Calculated properties

Formula; Symmetry; Case; Method; Computed smallest direct gap [eV]; Hole mass (harmonic mean over directions) [m_e]
Tl3WO3F3; R3; at 4 GPa; HSE06; 4.430; 2.044